First-principles data

Nb2O5 (Pbam)
functional: HSE06@PBE
calculated smallest direct gap: 4.431 eV
experiment: Nb2O5 (orthorhombic, Pbam): band gap = 3.5 eV